First-principles data

(101) surface of α-cristobalite SiO2 with 4.9 Q³ silanols/nm², band of the bend of CH bonded to two C (mixed with the C-C stretch of CH bonded to two C; the highest in wavenumber of 8 such; one mode per cell) at the reacting site after the step O-H* + SiPh(OMe)3 → O-SiPh(OMe)2* + MeOH, cell covering 1.6 square nanometres
functional: DFT (PBEsol)
remark: such values missed their lab check in r2SCAN+rVV10; another conformer than in r2SCAN+rVV10; the product may have lower forms
harmonic frequency: 1415 1/cm